DFT results

HSE06 on r²SCAN geometries predicts that a Ga atom (bonded to 4 O; 3.22 Å from the defect) at an O vacancy (charge +2; the missing O was bonded to 2 In and 1 Ga; nearest metals In at 2.6 Å, In at 2.6 Å, Zn at 2.8 Å, In at 2.9 Å and Ga at 3.1 Å) in amorphous InGaZnO4 generated with a cooling rate of 270 K/ps (remark: such values missed their lab check; a learned potential made the glass; the sign means little, as η is near 1) has a C_Q(⁷¹Ga) of -24.9 MHz.